Computed values

We ran r2SCAN meta-GGA on the (131) surface of Hf5NbN6 (C2/m) and found that its work function φ is 2.2 eV.